First-principles data

Formula & Space group & System & Functional & Remark & Result \\
\hline
silicon at the [1-10] tilt Σ3 (111) symmetric coincidence-site-lattice grain boundary in BCC Ta & - & on the Ta site under the strongest compression, 1 solute/0.76 nm² & r2SCAN & this method missed its lab check & energy change on moving the solute from a substitutional site in bulk Ta to the segregation site -1.71 eV \\
beta-Si3N4 & - & complex of Mg substituting for Si and Ti substituting for Si (Mg_Si–Ti_Si), charge -1, spin 1/2, about C1 symmetry, nucleus: Mg with 4 N at 1.93 to 2.02 Å, part of the defect, 2.02 Å from the atom with the most spin & PBEsol on HSE06 geometries & - & ²⁵Mg quadrupolar coupling constant C_Q 6.61 MHz; Voronoi spin population of the atom -0.001 electrons \\
(101) surface of α-cristobalite SiO2 with 4.9 chlorine atoms per square nanometer & - & etch step (*O)SiCl3 + HCl(g) + H2O(g) → *OH + H2O(g) + SiCl4(g) (HCl breaking the last Si-O back bond, with H2O as the proton's relay; once the site has reacted with 2 HCl), periodic slab with a lateral area of 1.63 nm² & HSE06-D3(BJ)//r2SCAN+rVV10 & r2SCAN+rVV10 missed its lab check on barriers & activation barrier relative to the adsorbed reactants 1.64 eV; ΔE‡ measured from the separated reactants 1.01 eV; energy barrier for the back reaction from the adsorbed product complex 1.72 eV; max(E_later − E_earlier) over all pairs of states on the reaction pathway, desorption included 1.64 eV \\
gas-phase formation of In(CH3)3 and Al(CH3)2F from In(CH3)2F and Al(CH3)3 via ligand exchange & - & - & ωB97X-D3(BJ) & - & first reactant's reacting In–F bond length 1.98 angstrom; In–F Mayer bond order in the first reactant (reacting bond) 0.78; q_Hirshfeld(In) in the first reactant 0.68 e; length of the reacting Al–C bond in the second reactant 1.96 angstrom; Mayer bond order of the second reactant's reacting aluminum–carbon bond 1.05; charge on the aluminum centre in the second reactant by Hirshfeld partitioning 0.59 e \\
GaAs(110), with one OH on each top Ga and one H on each top As & - & reaction O-H* + ZnEt2 → O-ZnEt* + C2H6 (first ligand exchange), 1.35 nm² cell & transition-state theory on rev-vdW-DF2//r2SCAN+rVV10 & r2SCAN+rVV10 missed its lab check on barriers & log10 of the rate coefficient in s⁻¹ for crossing the barrier out of the adsorbed state at 300 °C 6.1; log10 of the rate coefficient in s⁻¹ for crossing the barrier out of the adsorbed state at 400 °C 7.0 \\
Ga2O3 glass & - & reaction Ga-O + H2S → Ga-SH + H-O of one molecule with one Ga-O bond, one representative bond, d(Ga–O) = 2.01 Å, forming ∠Ga–O–Ga = 107° and 131°, attacked Ga bound to 6 O, leaving O to 3 Ga & PBE0-D3(BJ) on r2SCAN+rVV10 geometries & a learned potential made the glass & theoretical HOMO–LUMO gap at Γ of the initial molecule-free cell 4.38 eV; theoretical Γ–Γ gap of the periodic cell at the reactant-complex geometry 4.29 eV; theoretical transition-state band gap at Γ 4.19 eV; theoretical E_g(Γ) of the product cell 4.52 eV \\
H3PO4-mediated Ge–O bond scission in the GeO model cluster Ge(OH)-OGeOH in water & - & 3 additional explicit water molecules, 1 M etchant, associative mechanism & ωB97M-V/C-PCM//B3LYP-D4 & this method missed its lab check; in ωB97M-V/SMD it lies below a neighboring minimum, so is no barrier from that side & Gibbs energy ΔG of transition state 2 (transfer of hydrogen) relative to the infinitely separated reactants at 25 °C -23.0 kJ mol⁻¹ \\
amorphous Al2O3 on amorphous In3GaZn2O8 & - & Zn atom (bonded to 2 O at 1.93 to 1.96 Å, 1 Zn at 2.57 Å and 1 Al at 2.64 Å; 1.7 Å from the defect's centre; 0.7 Å into the amorphous In3GaZn2O8 from the interface) at an O vacancy (charge 0; 0.4 Å into the amorphous Al2O3 from the interface) in a stack & HSE06 ΔSCF & atoms' shifts narrowly missed their lab check; one small model of the interface & ΔE_B(Zn 2p) referenced to the average line position inside the a-In3GaZn2O8 layer without the defect 0.77 eV \\
wurtzite ZnO alloyed with Na and Y at 8.33% and 8.33% of the cation sites, respectively & - & fully relaxed, single Zn40Na4Y4O48 SQS & r2SCAN+rVV10 & - & mean bond length at Y sites 2.153 angstrom \\
amorphous mixed oxide of indium, gallium and zinc in the atomic proportions 1:3:2 & - & O atom (bonded to 2 In and 1 Ga; 3.62 Å from the defect) at interstitial H (charge +1; as a hydroxyl; nearest metals Ga at 2.3 Å, Zn at 2.4 Å, Zn at 2.4 Å, Ga at 2.7 Å and Zn at 2.7 Å) & HSE06 on r2SCAN geometries & such values missed their lab check; a learned potential made the glass & ¹⁷O C_Q 3.98 MHz \\
monoclinic ZrO2 & - & interstitial Hf (Hf_i), in the lowest-lying minimum on its diffusion path & r2SCAN & a rival form or path lies close; not checked against measurements & lowest diagonal component of the elastic dipole tensor in its principal axes, for charge state +2 and a Fermi level at the valence band edge (positive if it swells the crystal) 7.8 eV; middle eigenvalue of the elastic dipole tensor, charge state +2, E_F at the valence band maximum (positive for lattice expansion) 22.1 eV; P_max(q = +2, E_F = E_VBM), largest eigenvalue of the elastic dipole tensor (positive = expansion) 23.8 eV \\
Zn diffusion along the (21-31) twin boundary in hcp Ru & - & - & r2SCAN & this method missed its lab check & Q = E_f + E_m along [-12-1-3] (E_f = 0 if no defect must form) 2.50 eV; activation energy including any defect formation (in the plane, perpendicular to [-12-1-3]) 2.90 eV; activation energy in the easiest direction minus the bulk value -2.21 eV; activation energy in the easiest direction minus the bulk value, plus the segregation energy -2.83 eV \\
clean CoSi2(111) surface with Si–Co–Si trilayer termination & - & I atom (bonded to Si, and to Si and Co of the surface; one of 2 alike) of intact adsorbed SiI4, surface coverage 0.91 nm⁻² & r2SCAN on r2SCAN+rVV10 geometries & at best metastable, as a reacted form is lower & Bader charge on I in the ground state -0.29 e; Bader charge on I in the core-hole state, including the charge of the hole 0.04 e; extra electrons in the adsorbate's Bader volumes with the core hole relative to the ground state (overestimate of charge transfer) 0.72 \\
Hf & P63/mmc & Mo on Hf's site at the I2 stacking fault on (0001) & r2SCAN & not checked against measurements; a lower structure may be missing & E_seg at the site nearest the fault plane, negative for binding -0.160 eV \\
Br/Si(001)-(2×1) & - & neutral Te atom on Si's site, 2.36 nm² slab cell & rev-vdW-DF2//r2SCAN+rVV10 & r2SCAN+rVV10 missed its lab check; includes a rearrangement of the surface & layer-9-to-layer-3 segregation energy, beneath-dimer-row position, negative values favour segregation -0.22 eV \\
the reaction HBr* → Br* + H* on Sc/Si-terminated ScSi(010) (axes c < a < b) & - & - & RPBE//rev-vdW-DF2 & not checked against measurements & ΔE of reaction with adsorbates at infinite separation -2.63 eV \\